[LAK on r2SCAN geometries] underdense amorphous InGaZnO4 of density 4.75 g/cm³, O atom (bonded to 3 In; 3.05 Å from the defect) at an O vacancy (charge 0; the missing O was bonded to 3 In; nearest metals In at 1.9 Å, In at 2.0 Å, In at 3.0 Å, Zn at 3.3 Å and In at 3.6 Å) (remark: such values missed their lab check; a learned potential made the glass): ¹⁷O quadrupolar coupling constant C_Q = 3.73 MHz